Task: estimate the HSE06 result for ScRbO2 (space group No. 194) (uniaxial strain ε = -1% along [1-100]).
Answer: computed energy band gap 5.05 eV

Q: What does HSE06 give for CdSrSi (space group No. 194) (in the unit cell of SrZnSi)?
A: The computed energy band gap is 0.00 eV.

Q: What does LDA give for La3AlO (space group P4/mmm)?
A: The computed energy band gap is 0.00 eV.

Q: What does B3PW91 give for B8 barium oxide ((10-10) in-plane biaxial strain of +2%)?
A: The computed energy band gap is 4.19 eV.
Measurements on unstrained BaO (phase not stated) find a band gap of 3.8 eV (123 to 303 K).

Q: What does HSE06 give for MoNb4N5 (space group P-6m2)?
A: The computed energy band gap is 0.00 eV.

Q: What does evGW0@r²SCAN give for Ca2SrSe3 (space group No. 71)?
A: The computed energy band gap is 3.84 eV.

Q: What does B3LYP give for dimagnesium carbide (space group No. 225) (+2.25% (110) biaxial strain, out-of-plane dimension fixed)?
A: The computed energy band gap is 2.04 eV.

Task: estimate the MN15 result for Al2P2Se5S (space group Cm).
Answer: computed energy band gap 2.92 eV

Task: estimate the HSE06 result for CuIr2Ag (space group No. 123) (in the unit cell of RuIr2Cu).
Answer: computed energy band gap 0.00 eV

Q: What does PBEsol give for AgCaSrAs (space group No. 216) (in the unit cell of SrCaAgSb) (remark: doubtful: the gap is so narrow that the bands may be crossed or inverted)?
A: The computed energy band gap is 0.10 eV.

Task: estimate the HSE06 result for A15 IrMo3 (external pressure of 7.5 GPa).
Answer: computed energy band gap 0.00 eV
Experimentally, IrMo3 (Pm-3n) at ambient pressure has a band gap of 0 eV (a metal, no gap).

Task: estimate the HSEsol result for SnTi2 (space group No. 189).
Answer: computed energy band gap 0.00 eV

Q: What does DD-r²SCANH+SOC give for Cd4Al3GaAs4O4 (space group P1)?
A: The computed energy band gap is 1.26 eV.

Task: estimate the HSE06 result for GeF3 (space group Fm-3m).
Answer: computed energy band gap 5.15 eV

Task: estimate the HSE06 result for InMoTaC (space group No. 187).
Answer: computed energy band gap 0.00 eV

Q: What does HSEsol+SOC give for InAlGa2As3Sb (space group No. 8) ((100) in-plane biaxial strain of +2%)?
A: The computed energy band gap is 0.65 eV.